DFT results

Ge7Se6Te (space group C2/m, no. 12) (at 3 GPa) was studied in r2SCAN, where its atomic volume equals 21.8 A^3/atom.
Within GW (G0W0@PBEsol), C14H6Br2O2 (space group P-1, no. 2) (at 6 GPa) is found to have a calculated energy gap of 2.24 eV.
Within PBEsol+DMFT, Pt6FeIr (space group P-3m1, no. 164) (on the lattice of Rh6FeIr) is found to have a long-time d-shell moment in the paramagnet (maximum over sites) of 2.808 Bohr magnetons and a max. d-shell μ_inst of 2.970 Bohr magnetons.
Within PBEsol, HfFe2Pd9 (space group P4/mmm) (+2% biaxial strain in the (110) plane) is found to have an atomic volume of 14.9 A^3/atom.
Ag2HfSeO6 (space group Fm-3m, no. 225) was studied in HSE06 (remark: doubtful: two programs disagree under PBEsol), where its hole effective mass (harmonic mean over directions) equals 1.996 m_e.
MgCd2SSe2 (space group Imm2, no. 44) was studied in r2SCAN, where its atomic volume equals 26.7 A^3/atom.
Within PBEsol, TaTi2Si2C5 (space group P3m1, no. 156) is found to have a heat of formation of -0.03 eV per atom.
Within PBEsol, ScCo2Si2 (space group I4/mmm) is found to have a D_calc of 5.492 g/cm3, a mean NN distance of 2.351 Å, a cell length a of 3.728 Å, a c-axis lattice parameter of 9.529 Å and an average nearest-neighbor distance at the 16-coordinate Sc site of 2.957 Å.